First-principles data

sX-LDA gives a neutral Zr-on-Hf antisite defect (ZrHf) (site 2 of 4) in a sheet of ZrHf4Se8Te2 (supercell of 30 atoms) (remark: doubtful: the cell may not be fully relaxed) a calculated gap between filled and empty levels of 0.140 eV. r²SCANh predicts that a neutral F monovacancy (VF) (site 1 of 3) in CrSrF5 (space group #15) (supercell of 28 atoms) has a calculated gap between filled and empty levels of 1.445 eV, a net spin moment of the cell of 13 μB and a largest spin moment on one atom of 2.789 μB. DFT (PBEsol) gives Mg substituting for Li in LiO (space group C2/m) (1 in 24) a calculated gap between filled and empty levels of 0.869 eV. hybrid DFT (HSE06) gives a neutral Ge-on-Se antisite in Tl2CdGeSe4 (space group I-42m) (32-atom cell) a calculated gap between filled and empty levels of 0.424 eV. SG4 gives a Ge atom occupying a C lattice site (GeC) (site 3 of 7) in Ti3Si4C7 (space group #160) (Ge doping level: 14.3%) a calculated gap between filled and empty levels of 0.000 eV. MS-B86bl predicts that an As atom occupying a Te lattice site (AsTe) (site 4 of 4) in Zn7HgS4Te4 (space group #156) (on 1 of 12 sublattice sites) has a calculated gap between filled and empty levels of 0.000 eV. DSH gives a P atom occupying a S lattice site (PS) in CuSrSF (space group #129) (on 1 of 8 sublattice sites) a calculated gap between filled and empty levels of 0.000 eV and a largest spin moment on one atom of 0.239 μB. vdW-DF-C09 gives Re replacing Se (site 1 of 2) in epsilon-InSe (1 in 16) a calculated gap between filled and empty levels of 0.153 eV. HISS gives Ca4NiO6 (space group R-3c) a calculated gap between filled and empty levels of 3.578 eV. AM05 predicts that BiSn2SbSe5 (space group #8) has a calculated gap between filled and empty levels of 0.000 eV. vdW-DF-C09 gives a Ti atom occupying a Cd lattice site (TiCd) in B1 CdS (on 1 of 27 sublattice sites) (remark: doubtful: the moment doesn't fit the electron count, so bands are partly filled on this k-mesh) a calculated gap between filled and empty levels of 0.000 eV. vdW-DF2 gives Ca5Ga2N4 (space group P21/c) a calculated gap between filled and empty levels of 0.000 eV. HISS predicts that a neutral Al monovacancy (VAl) (site 2 of 2) in Al2ZnSe3Te (space group #1) (supercell of 35 atoms) has a calculated gap between filled and empty levels of 1.112 eV, a net spin moment of the cell of 1 μB and a largest spin moment on one atom of 0.367 μB. hybrid DFT (HSE06) predicts that In4Ga2B2As7N (space group Cm) (middle pair) has a calculated gap between filled and empty levels of 0.150 eV. HISS gives Sn7Ge6Si3 (space group #6) a calculated gap between filled and empty levels of 0.000 eV. HSEsol gives a neutral O interstitial (O(i)) in Hg10SSeTe8 (space group #1) (supercell of 40 atoms) a calculated gap between filled and empty levels of 0.151 eV.